Calculated properties

Compound	Symmetry	Case	Theory	Remark	Formation energy [eV per atom]	lab value
tetragonal Cr1 Na2 O6 Ti1	P4/mmm, No. 123	-	GGA-PBEsol	-	-2.10	-
tetragonal Co1 Mn1 Ni3 Pt3	P-4m2, No. 115	-	LDA	-	-0.09	-
orthorhombic C2 Co3 Mg2 Ni3	Pmmm, No. 47	-	MACE-MPA-0 (machine-learned potential)	-	-0.11	-
HfZrSiPd	Pm	-	r2SCAN+rVV10	doubtful: it includes the strain energy of another functional's geometry	-0.70	-
Cu3SbS4	I-43m	-	PET-MAD-S 1.6 (machine-learned potential)	-	0.21	Cu3SbS4 (I-42m): formation enthalpy -200 kJ/mol (298 K, EMF)
trigonal As2 Ga3 N4 Sb3	P3m1, No. 156	-	LDA	-	0.22	-
tetragonal Nb8 Ni2 Si1 Sn1	P422, No. 89	-	PET-OMat-S (machine-learned potential)	-	-0.16	-
orthorhombic Ag1 Al1 Cu1	Imm2, No. 44	-	GGA-PBE	-	-0.10	-
rhombohedral C1 In2 O1	R3m, No. 160	-	SevenNet-l3i5 (machine-learned potential)	-	-0.18	-
orthorhombic Nb1 O4 W1	Cmmm, No. 65	-	GGA-PBE	-	-2.19	-
rhombohedral C2 N3 Zr5	R-3m, No. 166	-	MACE-MPA-0 (machine-learned potential)	-	-1.45	-
trigonal Co2 Si6 Zr1	P-3m1, No. 164	-	GGA-PBEsol	-	-0.56	-
Cu2NBr	P-4m2	-	GGA-PBEsol	-	0.35	-
monoclinic Al3 Ga4 In1 N8	Cm, No. 8	-	GGA-PBEsol	doubtful: it includes the strain energy of another functional's geometry	-0.97	-
trigonal Al3 N2 P1	P3m1, No. 156	-	r²SCAN	-	-1.03	-
YSc2InN4	P4/mmm	-	GGA-PBEsol	-	-1.39	-
rhombohedral Ca1 Se1 Te1 Zn1	R3m, No. 160	-	GGA-PBE	doubtful: it includes the strain energy of another functional's geometry	-0.96	-
orthorhombic As1 Ga4 Sb3	Fmm2, No. 42	ordered Amm2 structure with 50% unlike-atom pairs	vdW-DF	doubtful: it includes the strain energy of another functional's geometry	-0.17	-
trigonal Ir3 Ni2 Ru1	P3m1, No. 156	-	PET-OMat-S (machine-learned potential)	-	0.05	-
trigonal Cd1 Se3 Sn2	P-3m1, No. 164	-	r²SCAN	doubtful: it includes the strain energy of another functional's geometry	-0.48	-
CoPtNi6Si8	Pm	-	MACE-MPA-0 (machine-learned potential)	-	-0.53	-
Sn2GeSi5	Cm	-	GGA-PBE	-	0.13	-
Hf4SnO10	C2/m	-	GGA-PBE	doubtful: it includes the strain energy of another functional's geometry	-2.96	-
orthorhombic O6 Rb1 Se1 Te1	Imma, No. 74	-	rev-vdW-DF2	doubtful: it includes the strain energy of another functional's geometry	-1.10	-